Simulation summary

crystal, space group, system, theory, remark, result
ZnHg4Se2Te3, I-4m2, +1% biaxial strain in the (001) plane, r2SCAN, -, lattice parameter a 4.522 Å; unit cell dimension c 31.24 Å; density ρ 7.324 g/cm3; mean nearest-neighbour distance 2.711 Å; minimum first-shell coordination distance d_min of Se 2.710 Å; maximum distance from Se to its first-shell neighbors 2.711 Å
BiGeS2ScY3, Pm, -, r2SCAN, -, S-site bond length averaged over the 6 nearest neighbours 2.861 Å
Rb2TiBr4I2, C2/m, -, LDA, -, ΔEf -1.97 eV per atom
Co10CuPd, Cm, -, PET-OMat-S (machine-learned potential), -, bulk modulus 175 GPa
BaFeCoP2, C2, -, r²SCAN+rVV10, -, DOS within ~0.4 eV of EF 0.497 states/eV per atom
PSc5Se4, I4/m, -1.6% axial strain in the [100] direction, MACE-MPA-0 (machine-learned potential), -, elastic strain energy 2.101 meV per atom; uniaxial stress (tension positive) -2.123 GPa
Na4HgP2, R-3m, -, GW (G0W0 from PBE), -, calculated energy band gap 1.89 eV
Cu2ZnPbS2Se2, Fmm2, -, r²SCAN+SOC, -, ΔEf -0.43 eV per atom
NiGa2P3, Cm, -, r2SCAN, -, volume 18.6 Å3/atom
Ca3O9PbSn2, P-3m1, -, PBEsol, -, mh* (harmonic average over directions) 1.140 mₑ
ordered Ge1.25Si1.75C, Pm, at 20 GPa, HSE06, -, DOS within ~0.4 eV of EF 0.079 states/eV per atom
Hf3ZrSe3Te5, P3m1, -, optPBE-vdW, -, DOS within ~0.4 eV of EF 0.254 states/eV per atom
La2Se7Zr2, Fd-3m, -, HSE06, -, calculated minimum direct band gap 1.701 eV
Co2MnPt, Pmmm, -, MACE-MPA-0 (machine-learned potential), -, ΔEf -0.04 eV per atom
FPS3, Pc, -, HSE06+D3, -, lattice parameter a 5.970 Å; b-axis lattice constant 6.515 Å; unit cell dimension c 7.106 Å; density ρ 2.023 g/cm3; mean nearest-neighbour distance 1.816 Å; conventional unit cell angle β 119.8 °
F6IrRb, R-3m, -, PBEsol, -, net magnetic moment μ 0.25 μB/atom
CuPdRh6, C2/m, "C2/m configuration, 50% heteroatomic pairs", HSE06, -, calculated energy band gap 0.00 eV
Al2CoMnPt2Ti2, P-4m2, -, LDA, -, DOS within ~0.2 eV of EF 0.674 states/eV per atom; spin polarization ratio near the Fermi energy -10.40 %; largest single-site spin moment (m_max) 0.268 μ_B
LiRhSbY, F-43m, -, r²SCAN+rVV10, -, mh* (harmonic average over directions) 0.269 mₑ
CsPdRbSe2, C2/m, "C2/m configuration, 36% heteroatomic pairs", HSE06, -, ΔEf -1.04 eV per atom
Mg6Pt5Rh, Cmmm, -, PET-MAD-S 1.6 (machine-learned potential), without LO-TO splitting, highest Γ-point phonon frequency 352 cm^-1
CuNiPtSc, Pmmm, -, PET-OMat-S (machine-learned potential), -, ΔEf -0.64 eV per atom
Ni2SiO4, Fd-3m, at 20 GPa, HLE17, -, net magnetic moment μ 0.57 μB/atom
GeClBr, C2/m, at 6 GPa, GLLB-SC, -, average electron effective mass 0.47 mₑ